ωB97M-V/SMD//B3LYP-D4 predicts that the aqueous ZrF3-OZr(OH)3 + H2O2 reaction (Zr–O cleaved, etchant O–O bond preserved, ZrO2 cluster model) (3 additional explicit waters, etchant concentration 1 mol/L, via initial coordination of the entering group to the metal) (remark: this method missed its lab check; in ωB97M-V/SMD it lies below a neighboring minimum, so is no barrier from that side; includes the metal's uptake of water; the metal may hold too few waters; forms with a further bridge, which can be much lower, were left out) has a Gibbs free energy change from the separate reactants to transition state 3 (forming the Zr–O bond and transferring H) at 25 °C of -100.7 kJ mol⁻¹. TASK predicts that a-SiO2/a-InGaZnO4 interface with a nearby oxygen vacancy (site with 1 In, 1 Si and 1 Zn neighbors in amorphous SiO2, 0.3 Å away from interface 1) (remark: one site in one model; a nearby site is lower; a lower state of another sort isn't counted; not converged with the cell's size; the same calculation in HSE06 missed its lab check) has a (+2/0) charge transition level above the VBM of amorphous InGaZnO4 of 1.91 eV. DD-r2SCAN gives the In-H pair (In_Sn–H_i) in cassiterite (SnO2) (minimum-energy configuration at every charge state) (remark: not checked against measurements) a charge-state +1 relaxation volume, Fermi level pinned to the valence band edge of 7.1 Å3 and a trace of the relaxation volume tensor for q = +1, E_F at the CBM of 15.7 Å3. HSE06 predicts that Mg and Si co-doped wurtzite AlN (8.33% and 8.33% of cation sites, respectively) (fully relaxed, single Al40Mg4Si4N48 SQS) (remark: not checked against measurements) has an a-axis length of 3.110 Å and a cell length c of 4.979 Å.